Calculated properties

When orthorhombic Ti2SiO6 (C222) is calculated with GGA-PBEsol, the D_calc is 2.293 g/cm^3, the average nearest-neighbor distance is 1.708 Å, the cell parameter a is 5.614 Å, the cell length b is 9.370 Å, the c-axis length is 6.053 Å and the mean distance between the titanium site and the 4 closest atoms is 1.805 Å. We ran GGA-PBE on Hg2SSe (P3m1) (-2.4% biaxial strain in the (0001) plane) and found that its mean atomic volume is 27.9 Å^3/atom. We ran GGA-PBE on orthorhombic Hf2LaKO6 (Amm2) and found that its computed VBM–CBM gap is 3.68 eV. When orthorhombic ordered ZnSe0.5Te0.5 (Pmmm) is calculated with r²SCAN, the D_calc is 6.587 g/cm^3, the average nearest-neighbor distance is 2.766 Å, the cell parameter a is 3.905 Å, the cell length b is 3.919 Å, the c-axis length is 5.558 Å and the mean distance between the zinc site and the 6 closest atoms is 2.770 Å. When SrPtSb (P-6m2) is calculated with PET-OMat-S (machine-learned potential), the mean atomic volume is 27.5 Å^3/atom. We ran GGA-PBE on trigonal CdGeNP (P3m1) and found that its frequency of the lowest Γ-point optical mode (negative values denote imaginary frequencies) is 80.23 cm^-1. We ran revPBE on orthorhombic ordered Ta0.25Nb0.75P (Imm2) and found that its mean atomic volume is 16.2 Å^3/atom. When orthorhombic Pd2CoMn (Pmmm) is calculated with GGA-PBE, the mean atomic volume is 14.1 Å^3/atom. We ran MS2 on monoclinic ZrGeSi2O8 (C2/m) and found that its computed minimum direct energy gap is 3.417 eV. When trigonal MoWSSe3 (P3m1) (-1.5% (0001) biaxial strain) is calculated with PBE+D3(BJ), the mean atomic volume is 18.7 Å^3/atom. We ran GGA-PBEsol on trigonal ordered Ge0.625Si0.375 (P3m1) (+1.2% (0001) biaxial strain) and found that its strain energy per atom is 3.625 meV atom⁻¹ and its mean in-plane stress σ_∥ (positive = tensile) is 2.205 GPa. We ran PET-OMat-S+D3(BJ) (machine-learned potential) on orthorhombic Si2GeO6 (C222) and found that its mean atomic volume is 14.7 Å^3/atom.